First-principles data

With PBE0-D3(BJ)//ωB97X-D3(BJ), we obtain for the EI fragmentation HfF2(NH2) + e⁻ → [NH2]⁺ + HfF2 + 2e⁻ (gas phase) (remark: not checked against measurements; the spin-orbit correction may lower a closed shell slightly too much) a thermochemical threshold energy at 0 K of 15.62 eV.
With r2SCAN+rVV10//rev-vdW-DF2, we obtain for the conversion of surface-bound Al(CH3)2 and MoO2I2 into surface-bound Al(CH3)2I and MoO2I on Mo(321) (remark: this method puts whole depositions too far uphill) a reaction energy (each species adsorbed separately) of 0.48 eV.
Calculations on the gas-phase reaction GaH2(SiMe3) → GaH + SiHMe3 with PBE0-D3(BJ) yield a magnitude of the transition state's imaginary frequency of 382 cm-1, a Ga-H distance in the transition state (breaking bond) of 1.778 Å, a Ga-Si distance in the transition state (breaking bond) of 2.417 Å and a Si-H distance in the transition state (forming bond) of 1.885 Å.
Calculations on the reaction TiCl4* + Si* → TiCl3* + SiCl* on Si-terminated TiSi(210) (axes b < c < a) with harmonic transition-state theory on rev-vdW-DF2 (remark: this method missed its lab check on barriers; a lower minimum lies just before the saddle) yield a log10 of the forward rate constant in s⁻¹ (200 °C, per site at unit coverages) of 3.3, a log10 of the forward rate constant in s⁻¹ (300 °C, per site at unit coverages) of 4.9 and a log10 of the forward rate constant in s⁻¹ (400 °C, per site at unit coverages) of 6.0.